DFT results

formula & case & functional & remark & Si 2p3/2 binding energy (referenced to the vacuum level of the adsorbate-free surface, calibrated to one measured line) [eV] & Si 2p3/2 binding energy shift relative to the substrate peak [eV] \\
\hline
bare Si(100) p(2×2) surface with tilted dimers & surface Si atom (bonded to 3 Si, and to Al of the adsorbate; 0.4 Å below the adsorbate-free surface's top heavy atom) beside intact adsorbed AlMeCl2, coverage 0.85 per nm² & PBEsol ΔSCF on r²SCAN+rVV10 geometries & its lab check passed, but had no case like this; at best metastable, as a reacted form is lower & 104.22 & -0.12 \\